Relaxed structures from a DFT study of the Ga vacancy at the Ga core of the Lomer edge dislocation in GaAs (F-43m)

They can include metastable forms and reference structures, such as a clean host or a free molecule. Learned potentials proposed many of the starting structures, and made any amorphous part.

The defect in the dipole's cell (As280Ga279, charge +1), relaxed in r2SCAN:
559
Lattice="19.9079 -20.1493 -2.0116 19.9108 20.1493 1.9971 0 0 16.0337" pbc="T T T"
Ga 12.619 -6.667 -0.05
As 10.59 -5.34 -0.057
Ga 19.954 -17.999 -0.012
As 22.052 -16.563 -0.015
As 18.088 -16.494 -0.008
Ga 24.44 -12.282 -0.012
Ga 20.453 -12.242 -0.008
Ga 16.549 -12.146 -0.006
Ga 12.635 -11.998 -0.006
As 26.511 -10.884 -0.013
As 18.533 -10.755 -0.008
As 22.462 -10.807 -0.009
As 10.613 -10.694 -0.002
As 14.634 -10.683 -0.003
Ga 8.631 -6.726 -0.005
Ga 16.515 -6.572 -0.01
Ga 20.377 -6.475 -0.011
Ga 24.389 -6.463 -0.011
Ga 28.483 -6.384 -0.011
Ga 32.566 -6.385 -0.012
As 6.751 -5.246 0.039
As 14.509 -5.222 0.002
As 18.351 -5.032 -0.009
As 22.317 -5.023 -0.011
As 26.363 -4.975 -0.01
As 34.689 -4.975 -0.017
As 30.525 -4.868 -0.013
Ga 11.875 -1.256 0.015
Ga 5.549 -0.816 0.035
Ga 15.679 -0.816 0.003
Ga 1.548 -0.734 0.002
Ga 19.685 -0.739 -0.008
Ga 23.726 -0.698 -0.008
Ga 37.325 -0.696 -0.018
Ga 27.791 -0.628 -0.014
Ga 33.26 -0.627 -0.014
Ga 9.477 -1.019 0.293
As 19.55 -19.395 1.994
Ga 18.306 -15.085 1.997
Ga 22.264 -15.138 1.991
As 20.34 -13.662 1.995
As 24.352 -13.741 1.989
As 16.476 -13.519 1.998
Ga 10.62 -9.355 1.999
Ga 18.534 -9.361 1.995
Ga 22.466 -9.362 1.995
Ga 26.505 -9.395 1.992
Ga 30.524 -9.394 1.993
Ga 14.612 -9.315 1.983
As 8.615 -8.031 2.009
As 12.592 -7.986 1.977
As 16.573 -7.932 1.997
As 20.471 -7.899 1.994
As 24.469 -7.924 1.993
As 28.506 -7.882 1.992
Ga 10.605 -4.016 2.004
Ga 14.405 -3.862 2.009
Ga 6.796 -3.843 2.03
Ga 18.172 -3.626 1.999
Ga 22.137 -3.594 1.994
Ga 26.231 -3.518 1.995
Ga 34.815 -3.518 1.988
Ga 30.524 -3.369 1.99
As 8.77 -2.517 2.036
As 12.438 -2.523 2.016
As 5.088 -2.201 2.019
As 16.115 -2.209 2.001
As 20.049 -2.142 1.995
As 24.06 -2.117 1.996
As 36.985 -2.114 1.986
As 28.218 -2.014 1.991
As 32.828 -2.013 1.99
Ga 8.212 1.94 2.026
Ga 13.031 1.913 2.006
Ga 4.064 2.105 2.005
Ga 17.171 2.102 1.997
Ga 21.187 2.145 1.997
Ga 25.107 2.208 1.994
Ga 35.946 2.211 1.991
Ga 28.79 2.666 1.994
Ga 32.261 2.666 1.988
As 10.617 3.12 2.001
As 6.255 3.47 1.993
As 14.977 3.462 1.991
As 19.09 3.583 1.997
As 23.052 3.65 1.994
As 26.766 3.923 1.995
As 34.285 3.925 1.989
As 30.525 4.266 1.993
Ga 8.604 7.735 2.002
Ga 12.628 7.73 2.001
Ga 16.699 7.862 1.999
Ga 20.685 7.902 1.996
Ga 24.585 7.993 1.997
Ga 28.506 8.148 1.994
As 10.617 9.249 2
As 14.629 9.261 2
As 18.677 9.339 1.996
As 22.605 9.391 1.997
As 26.5 9.454 1.997
Ga 24.619 13.563 1.992
Ga 16.752 13.684 1.997
Ga 20.762 13.669 1.993
As 18.826 15.127 1.996
As 22.796 15.116 1.995
Ga 19.946 -17.995 3.999
As 22.043 -16.557 3.997
As 18.081 -16.49 4.004
Ga 24.441 -12.287 3.997
Ga 20.452 -12.242 4
Ga 16.54 -12.133 3.995
Ga 12.635 -11.989 4.003
As 26.51 -10.887 3.995
As 18.532 -10.752 3.999
As 22.463 -10.81 3.999
As 10.617 -10.682 4.006
As 14.625 -10.662 3.992
Ga 8.626 -6.682 4.007
Ga 12.603 -6.673 4.002
Ga 16.51 -6.565 4.002
Ga 20.382 -6.477 3.999
Ga 24.392 -6.464 3.997
Ga 28.483 -6.384 3.996
Ga 32.564 -6.385 3.995
As 10.609 -5.371 3.994
As 6.722 -5.229 4.009
As 14.507 -5.226 4.005
As 18.362 -5.038 4.002
As 22.325 -5.025 3.998
As 26.366 -4.976 3.999
As 34.681 -4.976 3.992
As 30.523 -4.866 3.995
Ga 9.413 -1.2 4.046
Ga 11.844 -1.22 4.022
Ga 5.54 -0.802 4.021
Ga 15.692 -0.816 4.007
Ga 1.529 -0.734 4.01
Ga 19.699 -0.739 4.001
Ga 23.735 -0.699 4.001
Ga 37.313 -0.696 3.991
Ga 27.799 -0.629 3.996
Ga 33.25 -0.628 3.996
As 7.746 0.539 4.011
As 13.489 0.535 4.006
As 3.672 0.709 4.01
As 17.557 0.703 4.001
As 21.588 0.749 4.002
As 25.612 0.832 3.998
As 35.44 0.836 3.995
As 29.28 1.333 4
As 31.77 1.333 3.994
Ga 10.615 4.656 4.01
Ga 6.417 4.921 4.005
Ga 14.818 4.912 3.999
Ga 18.876 5.006 4.002
Ga 22.832 5.057 4
Ga 26.675 5.292 4
Ga 34.375 5.294 3.993
Ga 30.526 5.561 3.997
As 8.586 6.223 4.004
As 12.648 6.218 4.003
As 16.787 6.404 4.001
As 20.8 6.484 4
As 24.66 6.624 4.001
As 28.515 6.824 4
As 32.535 6.827 3.997
Ga 14.633 10.751 4.005
Ga 18.67 10.784 4
Ga 22.6 10.784 3.998
Ga 26.51 10.804 3.994
As 16.67 12.223 4.001
As 20.667 12.249 3.999
As 24.566 12.212 4.003
As 12.635 12.266 4.004
Ga 22.95 16.521 4.007
Ga 18.996 16.556 4.003
As 21.083 18.012 4.001
As 19.55 -19.396 6.002
Ga 18.3 -15.075 6.006
Ga 22.262 -15.137 6.003
As 20.338 -13.659 6.006
As 24.351 -13.742 6.004
As 16.469 -13.505 6.005
Ga 18.538 -9.36 6.004
Ga 22.469 -9.363 6.003
Ga 26.506 -9.394 5.999
Ga 30.523 -9.394 5.999
Ga 10.615 -9.339 6.007
Ga 14.627 -9.332 6.006
As 8.602 -8.023 6.008
As 12.618 -8.014 6.007
As 16.578 -7.933 6.005
As 20.476 -7.901 6.003
As 24.471 -7.925 6.002
As 28.507 -7.881 6
Ga 10.614 -4.028 6.008
Ga 6.825 -3.855 6.008
Ga 14.404 -3.86 6.007
Ga 18.176 -3.625 6.005
Ga 22.141 -3.595 6.003
Ga 26.232 -3.518 6.004
Ga 34.813 -3.518 5.997
Ga 30.524 -3.367 6
As 8.786 -2.521 6.008
As 12.443 -2.524 6.008
As 5.107 -2.21 6.009
As 16.121 -2.212 6.006
As 20.054 -2.143 6.004
As 24.063 -2.118 6.006
As 36.983 -2.115 5.995
As 28.22 -2.015 6.001
As 32.827 -2.014 6
Ga 8.199 1.942 6.009
Ga 13.044 1.926 6.007
Ga 4.055 2.117 6.011
Ga 17.177 2.106 6.005
Ga 21.191 2.147 6.007
Ga 25.111 2.208 6.003
Ga 35.941 2.211 6
Ga 28.79 2.668 6.005
Ga 32.26 2.668 5.998
As 10.617 3.117 6.007
As 6.247 3.476 6.01
As 14.987 3.471 6.006
As 19.095 3.586 6.007
As 23.056 3.651 6.004
As 26.767 3.926 6.005
As 34.283 3.927 5.999
As 30.525 4.268 6.002
Ga 8.603 7.732 6.008
Ga 12.628 7.727 6.008
Ga 16.698 7.858 6.007
Ga 20.686 7.905 6.003
Ga 24.591 8.002 6.003
Ga 28.509 8.159 6.001
As 10.617 9.246 6.008
As 14.629 9.259 6.009
As 18.676 9.337 6.003
As 22.607 9.395 6.004
As 26.504 9.467 6.001
Ga 24.627 13.585 6.005
Ga 16.744 13.683 6.006
Ga 20.752 13.67 6.005
As 18.812 15.124 6.006
As 22.773 15.109 6.006
Ga 19.953 -17.998 8.006
As 22.052 -16.563 8.008
As 18.087 -16.492 8.008
Ga 24.439 -12.281 8.005
Ga 20.45 -12.239 8.009
Ga 16.539 -12.132 8.014
Ga 12.635 -11.989 8.011
As 26.51 -10.884 8.003
As 18.53 -10.75 8.009
As 22.46 -10.806 8.009
As 10.616 -10.682 8.009
As 14.625 -10.661 8.021
Ga 8.626 -6.682 8.009
Ga 12.603 -6.673 8.012
Ga 16.511 -6.565 8.009
Ga 20.382 -6.477 8.008
Ga 24.392 -6.465 8.006
Ga 28.483 -6.385 8.005
Ga 32.564 -6.385 8.004
As 10.609 -5.372 8.021
As 6.722 -5.23 8.006
As 14.507 -5.226 8.008
As 18.362 -5.038 8.008
As 22.325 -5.026 8.007
As 26.366 -4.976 8.008
As 34.681 -4.976 8.001
As 30.523 -4.867 8.005
Ga 9.413 -1.2 7.972
Ga 11.844 -1.221 7.994
Ga 5.541 -0.802 7.997
Ga 15.692 -0.816 8.005
Ga 1.529 -0.735 8.013
Ga 19.699 -0.739 8.007
Ga 23.735 -0.699 8.01
Ga 37.313 -0.696 7.999
Ga 27.799 -0.629 8.006
Ga 33.25 -0.628 8.005
As 7.746 0.539 8.007
As 13.489 0.535 8.008
As 3.672 0.709 8.013
As 17.557 0.703 8.008
As 21.588 0.748 8.011
As 25.612 0.832 8.007
As 35.44 0.836 8.004
As 29.28 1.332 8.008
As 31.769 1.333 8.002
Ga 10.615 4.656 8.005
Ga 6.417 4.921 8.014
Ga 14.819 4.913 8.012
Ga 18.878 5.008 8.012
Ga 22.835 5.062 8.007
Ga 26.676 5.296 8.008
Ga 34.376 5.297 8.003
Ga 30.527 5.566 8.005
As 8.585 6.223 8.013
As 12.648 6.218 8.012
As 16.789 6.405 8.014
As 20.802 6.487 8.009
As 24.663 6.63 8.008
As 28.516 6.83 8.006
As 32.537 6.831 8.004
Ga 14.631 10.751 8.012
Ga 18.666 10.783 8.008
Ga 22.598 10.787 8.008
Ga 26.506 10.809 8.006
As 16.666 12.222 8.01
As 20.659 12.246 8.008
As 24.559 12.214 8.006
As 12.632 12.268 8.012
Ga 22.959 16.528 8.007
Ga 18.995 16.555 8.01
As 21.082 18.009 8.009
As 19.564 -19.399 10.012
Ga 18.306 -15.083 10.012
Ga 22.265 -15.136 10.009
As 20.34 -13.661 10.013
As 24.351 -13.737 10.009
As 16.476 -13.518 10.011
Ga 10.62 -9.354 10.016
Ga 18.534 -9.36 10.014
Ga 22.466 -9.36 10.013
Ga 26.505 -9.394 10.008
Ga 30.524 -9.392 10.008
Ga 14.612 -9.314 10.03
As 8.615 -8.032 10.008
As 12.592 -7.985 10.038
As 16.572 -7.931 10.015
As 20.47 -7.898 10.014
As 24.469 -7.924 10.012
As 28.506 -7.881 10.009
Ga 10.605 -4.017 10.011
Ga 14.405 -3.862 10.005
Ga 6.796 -3.843 9.985
Ga 18.172 -3.626 10.011
Ga 22.137 -3.594 10.011
Ga 26.231 -3.518 10.013
Ga 34.815 -3.518 10.006
Ga 30.524 -3.369 10.01
As 8.77 -2.518 9.98
As 12.438 -2.524 10
As 5.088 -2.202 9.998
As 16.115 -2.209 10.011
As 20.049 -2.143 10.012
As 24.06 -2.118 10.015
As 36.985 -2.115 10.004
As 28.218 -2.015 10.011
As 32.829 -2.014 10.01
Ga 8.213 1.94 9.991
Ga 13.031 1.914 10.008
Ga 4.064 2.106 10.018
Ga 17.171 2.103 10.012
Ga 21.187 2.146 10.014
Ga 25.107 2.209 10.01
Ga 35.946 2.212 10.008
Ga 28.79 2.667 10.013
Ga 32.261 2.667 10.006
As 10.617 3.121 10.013
As 6.255 3.469 10.026
As 14.977 3.463 10.02
As 19.09 3.584 10.017
As 23.053 3.651 10.011
As 26.766 3.925 10.011
As 34.285 3.926 10.006
As 30.526 4.267 10.008
Ga 8.603 7.735 10.014
Ga 12.628 7.73 10.014
Ga 16.7 7.863 10.015
Ga 20.688 7.907 10.013
Ga 24.591 8.003 10.013
Ga 28.51 8.16 10.01
As 10.617 9.249 10.016
As 14.629 9.261 10.017
As 18.678 9.341 10.014
As 22.608 9.397 10.013
As 26.505 9.468 10.011
Ga 24.626 13.585 10.008
Ga 16.744 13.683 10.015
Ga 20.752 13.67 10.011
As 18.812 15.124 10.014
As 22.773 15.109 10.007
Ga 9.477 -1.025 11.727
Ga 19.955 -17.996 12.014
As 22.053 -16.56 12.013
As 18.088 -16.492 12.017
Ga 24.441 -12.281 12.014
Ga 20.454 -12.242 12.017
Ga 16.55 -12.146 12.015
Ga 12.635 -11.998 12.02
As 26.511 -10.884 12.012
As 18.533 -10.754 12.016
As 22.462 -10.807 12.016
As 10.613 -10.693 12.017
As 14.634 -10.683 12.016
Ga 8.631 -6.726 12.022
Ga 16.515 -6.571 12.022
Ga 20.376 -6.475 12.019
Ga 24.389 -6.463 12.016
Ga 28.484 -6.383 12.013
Ga 32.566 -6.384 12.012
As 6.752 -5.246 11.976
As 14.509 -5.221 12.012
As 18.351 -5.032 12.02
As 22.317 -5.023 12.016
As 26.363 -4.975 12.018
As 34.689 -4.974 12.011
As 30.525 -4.867 12.014
Ga 11.875 -1.256 12
Ga 5.55 -0.816 11.982
Ga 15.679 -0.816 12.009
Ga 1.548 -0.734 12.02
Ga 19.686 -0.739 12.015
Ga 23.726 -0.699 12.018
Ga 37.325 -0.696 12.008
Ga 27.791 -0.627 12.014
Ga 33.261 -0.626 12.014
As 7.725 0.543 12.049
As 13.479 0.533 12.034
As 3.689 0.703 12.03
As 17.545 0.701 12.02
As 21.578 0.746 12.02
As 25.604 0.833 12.014
As 35.45 0.836 12.012
As 29.28 1.33 12.016
As 31.771 1.33 12.01
Ga 10.614 4.664 12.012
Ga 6.417 4.929 12.022
Ga 14.819 4.919 12.016
Ga 18.876 5.008 12.019
Ga 22.832 5.058 12.014
Ga 26.674 5.292 12.015
Ga 34.376 5.295 12.01
Ga 30.526 5.561 12.012
As 8.586 6.228 12.02
As 12.648 6.223 12.019
As 16.789 6.409 12.02
As 20.8 6.485 12.016
As 24.661 6.625 12.014
As 28.515 6.825 12.011
As 32.535 6.828 12.01
Ga 14.633 10.752 12.021
Ga 18.671 10.786 12.018
Ga 22.6 10.785 12.019
Ga 26.51 10.804 12.018
As 16.67 12.224 12.02
As 24.567 12.213 12.01
As 12.635 12.268 12.02
As 20.667 12.25 12.018
Ga 22.95 16.521 12.006
Ga 18.997 16.555 12.017
As 21.083 18.011 12.017
Ga 12.619 -6.666 12.066
As 10.59 -5.34 12.071
As 19.564 -19.4 14.015
Ga 18.306 -15.083 14.022
Ga 22.265 -15.136 14.018
As 20.34 -13.661 14.021
As 24.352 -13.738 14.017
As 16.476 -13.518 14.021
Ga 10.61 -9.368 14.024
Ga 14.642 -9.352 14.023
Ga 18.541 -9.365 14.021
Ga 22.469 -9.362 14.021
Ga 26.507 -9.393 14.017
Ga 30.524 -9.392 14.018
As 8.597 -8.05 14.025
As 12.618 -8.046 14.024
As 16.579 -7.938 14.023
As 20.474 -7.9 14.021
As 24.47 -7.924 14.019
As 28.507 -7.88 14.017
Ga 6.779 -4.03 14.024
As 10.162 -3.901 14.023
Ga 14.302 -3.905 14.024
Ga 18.1 -3.626 14.022
Ga 22.105 -3.593 14.019
Ga 26.217 -3.515 14.021
Ga 34.837 -3.515 14.014
Ga 30.527 -3.359 14.018
As 12.225 -2.609 14.025
As 5.298 -2.186 14.025
As 15.993 -2.212 14.023
As 19.992 -2.146 14.02
As 24.035 -2.119 14.022
As 37.025 -2.117 14.012
As 28.206 -2.013 14.017
As 32.848 -2.014 14.017
Ga 13.037 1.938 14.024
Ga 8.234 1.972 14.025
Ga 4.069 2.115 14.027
Ga 17.171 2.106 14.021
Ga 21.186 2.147 14.022
Ga 25.106 2.209 14.018
Ga 35.947 2.212 14.015
Ga 28.791 2.666 14.02
Ga 32.261 2.666 14.014
As 10.625 3.134 14.024
As 6.259 3.478 14.026
As 14.983 3.475 14.023
As 19.091 3.586 14.024
As 23.052 3.651 14.019
As 26.766 3.923 14.019
As 34.285 3.925 14.014
As 30.526 4.265 14.016
Ga 8.604 7.736 14.025
Ga 12.627 7.73 14.025
Ga 16.698 7.862 14.024
Ga 20.684 7.903 14.021
Ga 24.585 7.993 14.019
Ga 28.506 8.148 14.017
As 10.617 9.25 14.025
As 14.628 9.261 14.025
As 18.677 9.339 14.021
As 22.605 9.391 14.02
As 26.5 9.455 14.015
Ga 24.62 13.563 14.022
Ga 16.752 13.684 14.024
Ga 20.762 13.67 14.024
As 18.827 15.127 14.024
As 22.796 15.116 14.019
As 7.722 0.547 16.001
As 13.479 0.532 16.012
As 3.689 0.703 16.026
As 17.544 0.701 16.023
As 21.578 0.746 16.026
As 25.604 0.833 16.023
As 35.45 0.836 16.02
As 29.28 1.33 16.024
As 31.771 1.33 16.018
Ga 10.614 4.664 16.037
Ga 6.417 4.929 16.03
Ga 14.819 4.919 16.029
Ga 18.875 5.008 16.028
Ga 22.832 5.057 16.024
Ga 26.674 5.29 16.024
Ga 34.377 5.292 16.019
Ga 30.526 5.559 16.021
As 8.586 6.228 16.03
As 12.648 6.222 16.029
As 16.789 6.408 16.028
As 20.8 6.484 16.025
As 24.66 6.624 16.024
As 28.514 6.822 16.022
As 32.536 6.824 16.021
Ga 14.632 10.752 16.03
Ga 18.667 10.782 16.026
Ga 22.593 10.778 16.025
Ga 26.498 10.782 16.023
As 16.669 12.223 16.027
As 20.664 12.247 16.025
As 24.563 12.204 16.024
As 12.634 12.269 16.029
Ga 23.059 16.511 16.024
Ga 19.046 16.555 16.027
As 21.175 18.006 16.026
